Compound; Symmetry; System; Functional; Remark; Result
Ta2InSe2S2; Imm2; -; r2SCAN+SOC; doubtful: it includes the strain energy of another functional's geometry; heat of formation -0.98 eV/atom
LaScNi2Sn2 intermetallic; P-3m1; (10-10)-oriented surface, film 7.6 angstroms in thickness; HSE06 hybrid DFT; -; workfunction 4.63 eV
calcium hafnium oxide (Ca2Hf3O8); C2/m; (110)-oriented surface, film 16.4 angstroms in thickness; r2SCAN meta-GGA; -; "avg. NN distance rNN 2.061 Å; geometric slab thickness excluding atomic radii 15.14 Å; minimum atomic pair distance r_min 1.863 Å"
Mg2CdHgSe4; Cm; (010) surface, 4.3 Å film; HSE06 hybrid DFT; -; γ_surf 0.29 J/m2